M'-LuTaO4 by RS-DDH (remark: doubtful: the result may have an error that comes from the set-up or the analysis) -> median optical transition energy 11.10 eV
Bi2 Ca5 O2 (space group P4/mmm), (001)-plane biaxial strain: +3.6%, cell clamped out of plane by SOGGA11 -> median optical transition energy 3.689 eV, energy relative to the unstrained structure 18.35 meV per atom, avg. in-plane stress (+ = tension) 3.273 GPa
As1 O8 Sc2 V1 (space group Amm2) by rSCAN -> median optical transition energy 7.787 eV
BaAg2GeSSe3 (space group Cm) by r2SCAN -> median optical transition energy 5.223 eV
ilmenite-type CaSnO3, +2.25% shear deformation between [1-100] and [11-20] by PBEsol -> median optical transition energy 8.510 eV, energy relative to the unstrained structure 1.260 meV per atom, shear stress 1.329 GPa
O4 Os1 (space group C2/c), external pressure of 1.5 GPa by HLE17 -> median optical transition energy 5.042 eV
SnS2O6 (space group P-3m1) by rev-vdW-DF2 -> median optical transition energy 8.010 eV
TlAlPo2 (space group I4/mcm), +4.5% biaxial strain in the (001) plane by M11-L -> median optical transition energy 3.792 eV
Cd2Pb2Se3Te (space group P3m1) by HSE06+BSE -> median optical transition energy 3.918 eV
C1 Ge1 O4 (space group I-4) by PBEsol -> median optical transition energy 10.41 eV, G_VRH 38.32 GPa, VRH Young's modulus 95.00 GPa, elastic stiffness coefficient c11 119.0 GPa, elastic stiffness coefficient c12 2.07 GPa
Mg2InSbO6 (space group R3), -2% uniaxial strain along [0001] by PBEsol -> median optical transition energy 8.621 eV, energy relative to the unstrained structure 3.031 meV per atom, applied uniaxial stress (σ > 0 for tension) -4.048 GPa
SiH4 (space group C2/c), at 2 GPa by rev-vdW-DF2 -> median optical transition energy 8.127 eV
Al5 As4 In1 P2 (space group P3m1) by PBEsol -> median optical transition energy 4.231 eV
YBiCu2Te4 (space group P2/m) by mBJ -> median optical transition energy 3.105 eV
Cu1 Ga1 Mg2 Se4 (space group I-4), external pressure of 4 GPa by r2SCAN -> median optical transition energy 6.204 eV
orthorhombic CsPbBr3 (space group Pnma), -2.4% uniaxial strain along [010] by MGGAC -> median optical transition energy 7.143 eV
Ca2 Cs1 K1 P2 (space group P4mm) by TPSS -> median optical transition energy 4.022 eV
Al1 As1 P1 Y1 (space group Cm), using the SbAlPAs cell parameters by r2SCAN -> median optical transition energy 3.301 eV
Cd1 Mg1 Te2 (space group Amm2), +3% strain applied along the [010] axis by LAK -> median optical transition energy 5.023 eV, energy relative to the unstrained structure 2.115 meV per atom, applied uniaxial stress (σ > 0 for tension) 0.595 GPa
ZnN6 (space group C2), at 2 GPa by r2SCAN -> median optical transition energy 6.186 eV
Ba1 Cl6 Ni1 (space group R-3m), external pressure of 2 GPa by r2SCAN -> median optical transition energy 1.599 eV
Hg3 Mg2 S5 (space group I-4m2) by TASK -> median optical transition energy 6.405 eV
InNbO4 (space group C2/c) by PBEsol -> median optical transition energy 6.884 eV
B3 Ca5 F1 O9 (space group Cm) by MS1 -> median optical transition energy 11.14 eV